DFT results

r2SCAN+rVV10 run on clean TiN(100) surface, Mo(CO)6 adsorbed on a full inhibitor layer of (dimethylamino)dimethyl(octyl)silane (bound by SiMe2(nOct)(NMe2) → SiC12H28N* + ½ H2; 1.1 per nm²), A = 1.78 nm² per cell finished: shortest distance from the molecule's O to the surface's Ti = 2.15 Å, shortest distance from the molecule's C to the surface's Ti = 2.16 Å, height of the precursor's Mo above the undisturbed layer's top heavy atom = -1.4 Å, net Bader charge of the adsorbed molecule = -1.36 e
transition-state theory on ωB97M-V//r2SCAN+rVV10 run on amorphous HfO2 with 6.7 OH per nm², reaction C2H3O2* + H2O → AcOH + OH* at a full inhibitor layer of acetic acid (bound by AcOH + OH* → C2H3O2* + H2O; 6.7 per nm²), 1.19 nm² cell, gas at 10 Pa (remark: r2SCAN+rVV10 missed its lab check on layers' densities and losses; a lower path may exist; an unconfirmed saddle; one patch of a glass that a learned potential made; the loss may only thin the layer; the top comes before the co-reactant splits; with estimated vibrations) finished: log10 of the net rate per site in s⁻¹, ignoring competing reactions (150 °C) = -6.7, log10 of the net rate per site in s⁻¹, ignoring competing reactions (250 °C) = -4.3, log10 of the net rate per site in s⁻¹, ignoring competing reactions (350 °C) = -2.7, log10 of the net rate per site in s⁻¹, ignoring competing reactions (450 °C) = -1.7
optB88-vdW//r2SCAN+rVV10 run on bare Cu(111) surface, reaction [C4H9S]* + AlH3(NMe3) → H* + [C4H9S]AlH2(NMe3) (AlH3(NMe3) = trihydrido(trimethylamine)aluminium) at a full inhibitor layer of butanethiol (bound by BuSH → C4H9S* + ½ H2; 6.1 per nm²), less one molecule per cell,, A = 1.48 nm² per cell (remark: not checked against measurements) finished: reaction energy (from the separated reactants to the adsorbed products) = -0.91 eV, reaction energy (from the separated reactants to the separated products) = 0.71 eV
transition-state theory on r2SCAN+rVV10 run on bare Ru(0001), reaction [C4H9S]* + SiH2(NEt2)2 → NEt2* + [C4H9S]SiH2(NEt2) (SiH2(NEt2)2 = bis(diethylamino)silane) at a full inhibitor layer of butanethiol (bound by BuSH → C4H9S* + ½ H2; 5.7 per nm²), less one molecule per cell,, 1.57 nm² cell, gas at 10 Pa (remark: not checked against measurements; from a constrained structure, not a true saddle; with estimated vibrations) finished: log10 of the prefactor of the reaction from the adsorbed state in s⁻¹ (250 °C) = 11.4, log10 of the rate constant of the reaction from the adsorbed state in s⁻¹ (250 °C) = -16.1
transition-state theory on r2SCAN+rVV10 run on GaN(0001), with OH on three in four of the top Ga atoms and H2O on the rest, reaction O-H* + MoO2Cl2 → O-MoOCl2(OH)*, 1.05 nm² cell, gas at 10 Pa (remark: this method missed its lab check on sticking probabilities; includes a rearrangement of the surface; other bonds change too; the polar slab has an unscreened field; the product can fall back, so it assumes a further step that takes 1 s; the slab has a lower form; with estimated vibrations) finished: log10 of the net rate per site in s⁻¹, ignoring competing reactions (150 °C) = -7.1, log10 of the net rate per site in s⁻¹, ignoring competing reactions (250 °C) = -6.3, log10 of the net rate per site in s⁻¹, ignoring competing reactions (350 °C) = -7.7, log10 of the net rate per site in s⁻¹, ignoring competing reactions (450 °C) = -8.8
transition-state theory on ωB97M-V//r2SCAN+rVV10 run on amorphous Al2O3 with 7.2 OH per nm², reaction O-H* + Hf(NMe2)4 → O-Hf(NMe2)3* + HNMe2 (Hf(NMe2)4 = tetrakis(dimethylamido)hafnium) at a full inhibitor layer of bis(dimethylamino)dimethylsilane (bound by SiMe2(NMe2)2 + H* → SiC4H12N* + C2H7N; 1.8 per nm²), 1.11 nm² cell, gas at 10 Pa (remark: not checked against measurements; from a constrained structure, not a true saddle; one patch of a glass that a learned potential made; the slab has a lower form; the top may be a constrained point on the way into the layer; with estimated vibrations) finished: log10 of the net rate per site in s⁻¹, ignoring competing reactions (150 °C) = -2.6, log10 of the net rate per site in s⁻¹, ignoring competing reactions (250 °C) = -3.4, log10 of the net rate per site in s⁻¹, ignoring competing reactions (350 °C) = -4.0
HSE06-D3(BJ)//r2SCAN+rVV10 run on amorphous SiO₂ with 4.1×10¹⁴ OH/cm², bis(hexafluoroacetylacetonato)copper adsorbed on a full inhibitor layer of (dimethylamino)trimethylsilane (bound by SiMe3(NMe2) + H* → SiC3H9* + C2H7N; 2.8 per nm²), A = 1.45 nm² per cell (remark: not checked against measurements; crowded by its periodic images; one patch of a glass that a learned potential made; the slab has a lower form) finished: molecular adsorption energy (negative if bound) = -0.75 eV
r2SCAN+rVV10 run on clean NiAl(110) surface, MoOCl4 adsorbed, A = 0.92 nm² per cell (remark: not checked against measurements) finished: molecular adsorption energy (negative if bound) = -3.22 eV
rev-vdW-DF2//r2SCAN+rVV10 run on bare W(110), reaction SiH3(NSi2H6) → SiH2(NSi2H6)* + H* at a full inhibitor layer of butanethiol (bound by BuSH → C4H9S* + ½ H2; 6.1 per nm²), less one molecule per cell,, 1.48 nm² cell (remark: not checked against measurements; other bonds change too; the reference layer relaxed to a lower form) finished: reaction energy (from the separated reactants to the adsorbed products) = -1.71 eV
rev-vdW-DF2//r2SCAN+rVV10 run on amorphous InGaZnO₄ with 6.9×10¹⁴ OH/cm², reaction O-H* + Ru(dmbd)(CO)3 → O-Ru(CO)3(dmbd·H)* (Ru(dmbd)(CO)3 = tricarbonyl(2,3-dimethylbutadiene)ruthenium), A = 1.16 nm² per cell (remark: not checked against measurements; one patch of a glass that a learned potential made; the slab has a lower form) finished: reaction energy (from the separated reactants to the adsorbed products) = 0.42 eV
HSE06-D3(BJ)//r2SCAN+rVV10 run on Mo native oxide, modeled as a-MoO₃ with 4.1 OH/nm², HfCl4 adsorbed on a full inhibitor layer of ethanol (bound by EtOH + OH* → C2H5O* + H2O; 3.4 per nm²), A = 1.46 nm² per cell (remark: not checked against measurements; one patch of a glass that a learned potential made) finished: molecular adsorption energy (negative if bound) = -1.66 eV
optB88-vdW//r2SCAN+rVV10 run on H-covered Si₀.₅Ge₀.₅(100)-(2×1) in which both atoms of every dimer carry one H each, reaction PH2(tBu) → PH2* + tBu* (opening one of the surface's Si-Ge bonds; PH2(tBu) = (tert-butyl)phosphine), A = 1.22 nm² per cell (remark: r2SCAN+rVV10 missed its lab check on barriers; a lower path may exist; one random arrangement of the alloy) finished: activation barrier (from the adsorbed state) = 2.05 eV, transition-state energy (relative to the separated reactants) = 1.58 eV
transition-state theory on HSE06-D3(BJ)//r2SCAN+rVV10 run on Si(100)-(2×1), with one Cl on each dimer atom, tetrakis(ethylmethylamido)hafnium adsorbed, 1.18 nm² cell, gas at 10 Pa (remark: not checked against measurements; an electron probably moves on adsorption; crowded by its periodic images) finished: log10 of the equilibrium fractional coverage by the intact molecule, ignoring reactions (250 °C) = -8.4
r2SCAN+rVV10 run on non-crystalline RuO₂ skin on Ru(0001) carrying 3.8 OH groups per nm² (native oxide of ruthenium, modelled), reaction C4H9S* → C4H8 + S* + H* at a full inhibitor layer of butanethiol (bound by BuSH + OH* → C4H9S* + H2O; 3.8 per nm²), A = 1.57 nm² per cell (remark: one patch of a glass that a learned potential made) finished: length of the new H-O bond in the product = 0.97 Å
transition-state theory on r2SCAN+rVV10 run on β-Si3N4(0001) with 6.0 OH and 6.0 NH per nm², carrying the product of O-H* + RuCpEt(CO)2 → O-Ru(C5H5)(CO)2* + C2H6, reaction Ru(C5H5)(CO)2* + H2 → RuH(C5H5)(CO)2* + H* (with that H on an atom that held the fragment), 1.50 nm² cell, gas at 10 Pa (remark: not checked against measurements; the slab has a lower form) finished: Arrhenius activation energy of the reaction from the adsorbed state (250 °C) = 1.45 eV, log10 of the prefactor of the reaction from the adsorbed state in s⁻¹ (250 °C) = 11.4, log10 of the rate constant of the reaction from the adsorbed state in s⁻¹ (250 °C) = -2.5, log10 of the reaction probability per collision (250 °C) = -15.5
transition-state theory on rev-vdW-DF2//r2SCAN+rVV10 run on amorphous Ta₂O₅ with 4.7 OH per nm² after the reaction O-H* + Ru(EtCp)(NC4H4) → O-Ru(EtCp)* + pyrrole, H2 adsorbed, surface cell area 1.27 nm², p = 10 Pa (remark: not checked against measurements; one patch of a glass that a learned potential made; the slab has a lower form) finished: log10 of the equilibrium fractional coverage by the intact molecule, ignoring reactions (250 °C) = -8.2
transition-state theory on rev-vdW-DF2//r2SCAN+rVV10 run on bare C54-TiSi2(001), reaction C6H6N* + H2O → aniline + OH* at a full inhibitor layer of aniline (bound by aniline → C6H6N* + H*; 4.5 per nm²), 1.57 nm² cell, gas at 10 Pa (remark: r2SCAN+rVV10 missed its lab check on layers' densities and losses; a higher saddle may lie on the way; a lower path may exist; the loss may only thin the layer; the saddle may be that of another motion; the slab has a lower form) finished: log10 of the net rate per site in s⁻¹, ignoring competing reactions (150 °C) = -3.1, log10 of the net rate per site in s⁻¹, ignoring competing reactions (250 °C) = -1.4, log10 of the net rate per site in s⁻¹, ignoring competing reactions (350 °C) = -0.5, log10 of the net rate per site in s⁻¹, ignoring competing reactions (450 °C) = -0.2
r2SCAN+rVV10 run on bare WC(0001), ending in W, reaction Ru(dmbd)(CO)3 → Ru(dmbd)(CO)2* + CO* (Ru(dmbd)(CO)3 = tricarbonyl(2,3-dimethylbutadiene)ruthenium), 0.88 nm² cell (remark: other bonds change too) finished: Ru-C distance at the transition state (a bond that the reaction breaks) = 2.74 Å, lower bound on the transition state's imaginary frequency = 46 cm-1
ωB97M-V//r2SCAN+rVV10 run on amorphous WO3 with 4.1 OH per nm² (a model of tungsten's native oxide), reaction C5H13O2Si* + H2 → C5H14O2Si + H* at a full inhibitor layer of trimethoxy(propyl)silane (bound by Si(nPr)(OMe)3 + H* → SiC5H13O2* + CH4O; 2.0 per nm²), 1.46 nm² cell (remark: r2SCAN+rVV10 missed its lab check on layers' densities and losses; one patch of a glass that a learned potential made; the saddle covers only part of the step) finished: activation barrier (from the adsorbed state) = 2.67 eV, transition-state energy (relative to the separated reactants) = 2.59 eV
rev-vdW-DF2//r2SCAN+rVV10 run on Mo(110), with half a layer of O in threefold hollows (2×1), reaction [C4H9S]* + HfCl4 → Cl* + [C4H9S]HfCl3* at a full inhibitor layer of butanethiol (bound by BuSH → C4H9S* + ½ H2; 5.0 per nm²), less one molecule per cell,, 1.82 nm² cell (remark: not checked against measurements; the reference layer relaxed to a lower form) finished: reaction energy (from the separated reactants to the adsorbed products) = -1.24 eV, reaction energy (from the separated reactants to the separated products) = 1.62 eV
transition-state theory on rev-vdW-DF2//r2SCAN+rVV10 run on amorphous Si₂N₂O with surface coverages of 1.7 nm⁻² for NH₂, 3.4 nm⁻² for OH and 3.4 nm⁻² for NH, bis(ethylbenzene)molybdenum adsorbed, A = 1.18 nm² per cell (remark: not checked against measurements; one patch of a glass that a learned potential made; the slab has a lower form) finished: Arrhenius activation energy of molecular desorption (250 °C) = 0.68 eV, log10 of the rate constant of molecular desorption in s⁻¹ (150 °C) = 9.9, log10 of the rate constant of molecular desorption in s⁻¹ (250 °C) = 11.4, log10 of the rate constant of molecular desorption in s⁻¹ (350 °C) = 12.5